Simulation summary

cubic SrVO3 (Pm-3m) by r2SCAN → density 5.47 g/cm³, energy above competing phases -15 meV/atom, cohesive energy 6.04 eV/atom, states at Fermi level 0.27 per eV per atom
pyrite-type PtSb2 (Pa-3) by r²SCAN+rVV10 → density 10.72 g/cm³, cohesive energy 4.43 eV/atom, states at Fermi level 0.039 per eV per atom; vs expt.: density 10.964 g/cm³ (300 K)